Simulation summary

Q: What does r²SCAN give for Ra₂RhO₅ [No. 62]?
A: The net magnetic moment is 0.00 μB per atom.